GaBNAs (P-6m2), 0.5 GPa
functional: PBE+D3(BJ)+SOC
average volume per atom: 16.8 Å³/atom

intermetallic HgZnGaBi2 (P2/m)
functional: GGA-PBEsol
density of states within about 0.2 eV of the Fermi energy: 0.433 states/eV per atom

Cd5ZnSSe5 (Cm), uniaxial strain ∥ [010]: +2.4%
functional: r²SCAN
me*: 0.10 mₑ

gallium aluminum phosphide (Ga2AlP3) (Imm2)
functional: SevenNet-0 (machine-learned potential)
average volume per atom: 20.9 Å³/atom